DFT-r2SCAN predicts that an O atom (neighbours Ga at 1.92 Å (which has 3 O), Zn at 2.03 Å (4 O), In at 2.23 Å (5 O), In at 2.33 Å (5 O); 2.68 Å from the defect) at interstitial H (charge -1; as H on metal; nearest metals Ga at 1.6 Å, In at 2.2 Å, Zn at 3.5 Å, Zn at 3.8 Å and In at 4.0 Å) in InGaZnO₄ (amorphous, low density, 4.75 g/cm³) (remark: not checked against measurements; a learned potential made the glass; usually not the lowest form at this charge; without the cell's charged background, about 0.2 eV higher per unit of positive charge; with the core hole its sign may differ) has an initial-state chemical shift of the O 1s binding energy from its mean in the defect-free film of 0.12 eV and an initial-state oxygen 1s core-electron binding energy minus that of the same atom without the defect of -0.44 eV.